{"formula": "amorphous InGaZnO4", "case": "O atom (neighbours Ga at 1.95 Å (which has 4 O), Zn at 2.04 Å (4 O), Zn at 2.07 Å (5 O), In at 2.10 Å (5 O)), defect-free, quenched sample 1, 1 eV broadening, energy scale calibrated to ZnO's measured peak", "xc": "r2SCAN with a full core hole", "remark": "such values missed their lab check; a learned potential made the glass", "O K-edge onset energy (σ = 0.25 Mb) [eV]": 531.98, "O K-edge XAS centroid (528–548 eV) [eV]": 538.54, "oxygen K-edge absorption peak energy (1st of 3 peaks) [eV]": 534.9, "position of the 2nd of 3 oxygen K-edge absorption peaks [eV]": 538.7, "position of the 3rd of 3 oxygen K-edge X-ray absorption peaks [eV]": 540.0}